Calculations on Zn2Mg2S3Se [P3m1] (+0.8% equibiaxial strain in (0001)) with SevenNet-l3i5+D3(BJ) (machine-learned potential) yield an E_strained − E_unstrained of 0.937 meV/atom and an average of the two in-plane principal stresses (tension taken as positive) of 0.849 GPa.
Calculations on LiAgClBr [P3m1] (+1% equibiaxial strain in (10-10)) with PET-OMAD-S (machine-learned potential) yield an E_strained − E_unstrained of 0.325 meV/atom and an average of the two in-plane principal stresses (tension taken as positive) of 0.230 GPa.
Calculations on In2AlPSb2 [Cm] (+1.6% biaxial strain in the (001) plane, other dimensions held) with PET-OMAD-S (machine-learned potential) yield an E_strained − E_unstrained of 5.208 meV/atom and an average of the two in-plane principal stresses (tension taken as positive) of 1.734 GPa.
Calculations on CoPtO2 delafossite (uniaxial strain ε = -1.5% along [11-20]) with DFT-PBEsol (remark: doubtful) yield an E_strained − E_unstrained of 2.176 meV/atom.
With PET-OMat-S (machine-learned potential), we obtain for CaCu5-type Co5Y (+1.5% equibiaxial strain in (0001)) an E_strained − E_unstrained of 3.810 meV/atom and an average of the two in-plane principal stresses (tension taken as positive) of 2.836 GPa.
Calculations on Ti3ZrO8 [P2/m] (-3% equibiaxial strain in (100)) with rigid-ion Morse (force field) yield an E_strained − E_unstrained of 24.34 meV/atom and an average of the two in-plane principal stresses (tension taken as positive) of -12.03 GPa.
With rSCAN, we obtain for Si2GeSn [R3m] (+1.6% uniaxial strain along [1-100]) an E_strained − E_unstrained of 2.321 meV/atom and a σ (uniaxial, tension positive) of 1.858 GPa.
Calculations on stannite CZTSe (uniaxial strain ε = -3% along [001]) with DFT-PBEsol yield an E_strained − E_unstrained of 2.666 meV/atom and a σ (uniaxial, tension positive) of -1.196 GPa.
Calculations on Al3Ni9C [P4/mmm] (-1.2% equibiaxial strain in (001)) with DFT-PBE yield an E_strained − E_unstrained of 2.574 meV/atom and an average of the two in-plane principal stresses (tension taken as positive) of -3.021 GPa.
Calculations on Sn2Pb2TeSSe2 [P4/mmm] (+0.75% equibiaxial strain in (100)) with DFT-PBEsol yield an E_strained − E_unstrained of 0.938 meV/atom and an average of the two in-plane principal stresses (tension taken as positive) of 0.705 GPa.
With MACE-MPA-0+D3(BJ) (machine-learned potential), we obtain for Hf2SnBaO6 [Amm2] (uniaxial strain ε = +1.5% along [100]) an E_strained − E_unstrained of 2.512 meV/atom and a σ (uniaxial, tension positive) of 3.649 GPa.
With DFT-PBEsol, we obtain for a two-dimensional crystal of GeSe (germanium selenide) (uniaxial ε = +0.75% along the shortest lattice translation) an E_strained − E_unstrained of 0.260 meV/atom and a σ_2D (uniaxial, tensile positive) of 0.300 N/m.
Calculations on 3C-silicon carbide [F-43m] (uniaxial strain ε = -1% along [001]) with PET-OMAD-S (machine-learned potential) yield an E_strained − E_unstrained of 0.935 meV/atom and a σ (uniaxial, tension positive) of -2.899 GPa.
Calculations on Ni4Pt2FeCo [Pmmm] (+1.6% equibiaxial strain in (001)) with EAM (force field) yield an E_strained − E_unstrained of 2.417 meV/atom and an average of the two in-plane principal stresses (tension taken as positive) of 1.956 GPa.
With rigid-ion Morse (force field), we obtain for Zn3MgO4 [I-42m] ((100) in-plane biaxial strain of +3%, no out-of-plane cell relaxation) an E_strained − E_unstrained of 17.98 meV/atom and an average of the two in-plane principal stresses (tension taken as positive) of 7.592 GPa.
Calculations on Bi2SrO6 [P-31m] (uniaxial strain ε = +3% along [0001]) with DFT-PBEsol yield an E_strained − E_unstrained of 2.474 meV/atom and a σ (uniaxial, tension positive) of 1.866 GPa.
With DFT-PBEsol, we obtain for Ag4TeO5 [P-1] ((010) in-plane biaxial strain of +2%, no out-of-plane cell relaxation) an E_strained − E_unstrained of 4.296 meV/atom and an average of the two in-plane principal stresses (tension taken as positive) of 2.744 GPa.
Calculations on Ge3Sn [P21/m] (+0.8% biaxial strain in the (001) plane) with PET-OMAD-S (machine-learned potential) yield an E_strained − E_unstrained of 1.017 meV/atom and an average of the two in-plane principal stresses (tension taken as positive) of 0.787 GPa.
With DFT-PBE, we obtain for RbTlBi2O4 [C2] (-1% uniaxial strain along [100]) an E_strained − E_unstrained of 0.191 meV/atom and a σ (uniaxial, tension positive) of -0.256 GPa.
With rigid-ion Morse (force field), we obtain for SnGeSi2O8 [P2/m] (+2.4% biaxial strain in the (001) plane, other dimensions held) an E_strained − E_unstrained of 20.74 meV/atom and an average of the two in-plane principal stresses (tension taken as positive) of 13.87 GPa.
With MEAM (force field), we obtain for CoFe3 [Cmmm] (uniaxial strain ε = +1.6% along [100]) an E_strained − E_unstrained of 0.918 meV/atom and a σ (uniaxial, tension positive) of 1.577 GPa.
With bond-order (force field), we obtain for Cd6Se5Te [R3] (+3% uniaxial strain along [0001], other dimensions held) an E_strained − E_unstrained of 6.152 meV/atom and a σ (uniaxial, tension positive) of 2.355 GPa.
Calculations on HfZrSi2O8 [I-4m2] (+1% biaxial strain in the (110) plane) with MACE-MPA-0 (machine-learned potential) yield an E_strained − E_unstrained of 2.189 meV/atom and an average of the two in-plane principal stresses (tension taken as positive) of 3.146 GPa.
Calculations on Co2FeMn [Imm2] (+1.2% equibiaxial strain in (001)) with MEAM (force field) yield an E_strained − E_unstrained of 3.426 meV/atom and an average of the two in-plane principal stresses (tension taken as positive) of 3.883 GPa.
With PET-MAD-S 1.6 (machine-learned potential), we obtain for cubic aluminum antimonide (uniaxial strain ε = -1% along [111]) an E_strained − E_unstrained of 0.597 meV/atom and a σ (uniaxial, tension positive) of -0.749 GPa.
With rigid-ion Morse (force field), we obtain for ZrSi2O6 [C222] (+2% uniaxial strain along [100], other dimensions held) an E_strained − E_unstrained of 3.299 meV/atom and a σ (uniaxial, tension positive) of 2.957 GPa.
Calculations on tetragonal BiOI [P4/nmm] (+1.6% biaxial strain in the (001) plane, other dimensions held) with PBE+D3(BJ) yield an E_strained − E_unstrained of 5.003 meV/atom and an average of the two in-plane principal stresses (tension taken as positive) of 2.142 GPa.
Calculations on Sn2CdO3 [C2/m] (uniaxial strain ε = -1.2% along [010]) with PET-OMAD-S (machine-learned potential) yield an E_strained − E_unstrained of 1.105 meV/atom and a σ (uniaxial, tension positive) of -1.696 GPa.
With DFT-PBEsol, we obtain for Ge3Si3N8 [P-6] (-3% equibiaxial strain in (0001)) an E_strained − E_unstrained of 30.19 meV/atom and an average of the two in-plane principal stresses (tension taken as positive) of -14.22 GPa.
With PET-MAD-S 1.6 (machine-learned potential), we obtain for InAlSb2 [P-4m2] (-2.25% biaxial strain in the (001) plane) an E_strained − E_unstrained of 6.576 meV/atom and an average of the two in-plane principal stresses (tension taken as positive) of -1.485 GPa.
Calculations on VMnP2 [Pmn2_1] (uniaxial strain ε = -1% along [100]) with PET-MAD-S 1.6 (machine-learned potential) yield an E_strained − E_unstrained of 1.071 meV/atom and a σ (uniaxial, tension positive) of -2.802 GPa.
Calculations on beta-quartz silica (-3.6% equibiaxial strain in (11-20)) with SevenNet-l3i5+D3(BJ) (machine-learned potential) yield an E_strained − E_unstrained of 22.47 meV/atom and an average of the two in-plane principal stresses (tension taken as positive) of -7.130 GPa.